Simulation summary

| formula | space group | theory | remark | heat of formation [eV/atom] | observed |
|---|---|---|---|---|---|
| SnPt3Sr2 | #166 | r2SCAN+D3(BJ)-ATM+SOC | - | -0.9 | - |
| ZnBaSrN2 | #107 | GGA-PBEsol | - | -0.6 | - |
| CuLaSb | #194 | N12 | - | -0.8 | - |
| Mo3NbTa2C3 | #156 | PET-OMat-S (machine-learned potential) | - | -0.4 | - |
| Rh3Zn2Sb | P-3m1 | GGA-PBEsol | - | -0.4 | - |
| CdScSe2 | P4/mmm | r²SCAN | - | -1.2 | - |
| PtAl | C2/m | r²SCAN | - | -1.0 | PtAl (P213): formation enthalpy = -47.95 kcal/mol (298 K) |
| CuPtLa2N | #123 | MS-B86bl | - | -0.8 | - |
| SrCu2Zn | R-3m | GGA-PBEsol | - | -0.1 | - |
| Y2PtN2 | I4/mmm | AM05 | doubtful: it includes the strain energy of another functional's geometry | -1.4 | - |
| MgBa2SeO6 | #225 | r²SCAN | - | -2.2 | - |
| NbNS | P21/c | GGA-PBEsol | - | -0.9 | - |
| Al3NbTi2 | #65 | optB86b-vdW | - | -0.4 | - |
| AuKNaAs | #40 | optB88-vdW | - | -0.5 | - |
| VCdI4 | C2/m | vdW-DF2 | - | -0.8 | - |
| PbSi4C5 | #82 | GGA-PBEsol | - | 0.1 | - |
| MgAs2O6 | P-31m | MS-PBEl | - | -1.6 | - |
| ordered Nb0.75Ta0.25 | #225 | PET-MAD-S 1.6 (machine-learned potential) | - | 0.0 | - |
| ordered In0.75Al0.25P0.25As0.75 | #8 | vdW-DF | - | -0.3 | - |
| Zr4GaC2P | P-6m2 | HSE | - | -1.1 | - |
| RhV2C | #194 | MACE-MPA-0 (machine-learned potential) | - | -0.5 | - |
| Ti3TaCN3 | #187 | GGA-PBEsol | - | -1.3 | - |
| Au2ScCdSi2 | #187 | GGA-PBEsol | - | -0.5 | - |
| AlTa2 | #63 | r²SCAN | - | -0.2 | AlTa2 (P42/mnm): formation enthalpy = -34.2 kJ/mol (298 K, Knudsen effusion mass spectrometry) |
| ordered AuAlS0.5Se1.5 | #5 | r²SCAN | - | -0.6 | - |
| Sr2GaAl | R3m | optB88-vdW | - | -0.4 | - |
| SnPbC2Si8 | P1 | HSE | - | 0.4 | - |
| PdMoTi2 | #123 | PET-MAD-S 1.6 (machine-learned potential) | - | -0.4 | - |
| RbKNb2O6 | R3m | MACE-MPA-0 (machine-learned potential) | - | -2.6 | - |
| InScSSe | #160 | r²SCAN | - | -1.4 | - |
| HfCa2OS3 | #71 | GGA-PBEsol | - | -2.2 | - |
| NiVSi | #194 | r²SCAN | - | -0.5 | - |